DFT results

Compound  Symmetry  Method  Remark  Energy of mixing from Li7Ag2N3 and Li7Au2N3 in the R-3m structure [meV/atom]
Li7AgAuN3  R3m  DFT (r2SCAN)  doubtful: it includes the strain energy of another functional's geometry  -2.806